First-principles data

Q: What does r²SCAN+rVV10 give for layered hexagonal (held flat) Al0.75Sc0.25N with Mg on 4.17% of the cation sites and Hf on 4.17% of the cation sites (stress-free, one quasi-random Al32Sc12Hf2Mg2N48 cell) (remark: not checked against measurements)?
A: The lattice constant a is 3.425 angstrom and the c-axis length is 4.284 angstrom.